Calculated properties

| formula | symmetry | case | functional | remark | defect formation energy [eV] |
|---|---|---|---|---|---|
| Ga₅AlAs₂Sb₄ | Cm, monoclinic | neutral antisite antimony on the arsenic sublattice (next to 2 Al and 2 Ga), 36-atom cell, from the pure elements | r2SCAN | - | 0.45 |
| Ta3NbCo12 | P-6m2 | neutral Ta vacancy (site 2 of 2), 48-atom cell, from the pure elements | MS-PBEl | doubtful: it includes the strain energy of another functional's geometry | 3.96 |
| HgZn5S3Se3 | Pm | neutral Hg-on-S antisite (next to 4 Zn), 24-atom cell, from the pure elements | HSE06 | doubtful: it includes the strain energy of another functional's geometry | 4.67 |
| Y₂AuZn₃Ga₄ | P-4m2, tetragonal | neutral carbon at an interstitial site, 30-atom cell, from the pure elements | r2SCAN | - | 2.41 |
| YPd₃Au₄ | C2/m, monoclinic | neutral antisite yttrium on the palladium sublattice (next to 8 Au and 4 Pd), 32-atom cell, from the pure elements | HSE06 | doubtful: it includes the strain energy of another functional's geometry | -2.54 |
| Y₂Rh₃PdIn₂ | P3m1, trigonal | neutral antisite palladium on the rhodium sublattice (next to 3 In, 1 Pd, 3 Rh and 4 Y), 32-atom cell, from the pure elements | PET-MAD-S 1.6 (machine-learned potential) | - | -0.47 |
| ScFe2Al4 | I4/mmm | neutral Sc vacancy, 28-atom cell, from the pure elements | HSE06 | doubtful: it includes the strain energy of another functional's geometry | 0.82 |
| Ga₂TaSbO₈ | Cmmm, orthorhombic | neutral gallium monovacancy, 24-atom cell, from the pure elements | PBEsol | - | 10.23 |
| Zn₇S₄Se₃ | Cm, monoclinic | neutral sulfur monovacancy (site 1 of 4), 28-atom cell, from the pure elements | HSE06 | - | 3.95 |
| In₃GaAl₄As₈ | Cm, monoclinic | neutral indium monovacancy (site 3 of 3), 32-atom cell, from the pure elements | PBEsol | doubtful | 3.15 |
| La₃In₃Ga | P-1, triclinic | neutral antisite indium on the gallium sublattice, 28-atom cell, from the pure elements | WC | doubtful: it includes the strain energy of another functional's geometry | 0.14 |
| La2Rh4InSn3 | P-4m2 | neutral Rh interstitial, 30-atom cell, from the pure elements | MACE-MPA-0 (machine-learned potential) | doubtful | 0.03 |
| Ni₂CuSn | P4/mmm, tetragonal | neutral antisite copper on the tin sublattice, 32-atom cell, from the pure elements | PET-OMat-S (machine-learned potential) | - | 0.57 |
| Rh8Al | I4/mmm | neutral B interstitial, 27-atom cell, Rh-rich | PBEsol | - | 0.01 |
| In₅GaS₈ | I-4, tetragonal | neutral sulfur monovacancy (next to 1 Ga and 3 In), 28-atom cell, from the pure elements | PBEsol | - | 1.62 |
| SrCaZnPAs | Cmc2₁, orthorhombic | neutral phosphorus monovacancy, 30-atom cell, from the pure elements | r2SCAN+D3(BJ)-ATM | doubtful: it includes the strain energy of another functional's geometry | 3.82 |